| Crystal | Space group | System | Theory | Third-order anharmonic force in classically sampled thermal configurations as a percent of the harmonic force | Percent 4-phonon contribution to τ⁻¹ of heat-carrying phonons | Percentage of κ$_{lat}$ carried by phonon coherences |
|---|---|---|---|---|---|---|
| Gd$_3$FeAlS$_7$ | P6$_3$ | at 300 kelvin | r2SCAN | 19 | 19 | 40 |
| Ba2CoNbO6 | I4/mmm | at 300 K | r²SCAN+U | 16 | 9 | 9 |
| Cd$_2$Sb$_2$O$_7$ (cadmium pyroantimonate) | Fd-3m | at 300 kelvin | r2SCAN | 14 | 14 | 8 |
| rock-salt SrS | Fm-3m | at 300 K | r²SCAN+rVV10 | 16 | 10 | 0.00 |
| delafossite YbAgO$_2$ | - | at 600 kelvin | r2SCAN | 28 | 36 | 2 |
| CsGdZnSe$_3$ | Cmcm | at 600 kelvin | r²SCAN+rVV10 | 30 | 21 | 15 |
| MnZr4(PO4)6 | R-3 | at 300 K | r²SCAN+U | 13 | 21 | 35 |
| LiMg$_2$ReN$_4$ | Pmn2$_1$ | at 600 kelvin | r2SCAN | 21 | 8 | 6 |